Simulation summary

1. interstitial O atom in the vicinity of the a-Al2O3/a-InGa3Zn2O8 interface, 1.9 Å into the amorphous InGa3Zn2O8 from interface 1, bonded to 2 Ga + 1 Zn at charge +1, bonded to 1 Ga + 1 In + 1 Zn at charge -2: DFT-r2SCAN (remark: one site in one model; the glass itself may hold the carrier; includes a wider rearrangement of the stack; the defect moves or rebonds away from this site; not converged with the cell's size; the same calculation in HSE06 missed its lab check) Fermi level above the amorphous InGa3Zn2O8 VBM at which charge states 0 and -2 have equal formation energy 0.86 eV
2. Sn on Ga's site near the interface of amorphous HfO2 on amorphous InGa3Zn2O8, 1.2 Å into the amorphous InGa3Zn2O8 from interface 1: HISS (remark: one site in one model; one charge is only metastable; the glass itself may hold the carrier; includes a wider rearrangement of the stack; the same calculation in HSE06 missed its lab check) Fermi level above the amorphous InGa3Zn2O8 VBM at which charge states +1 and -1 have equal formation energy 4.41 eV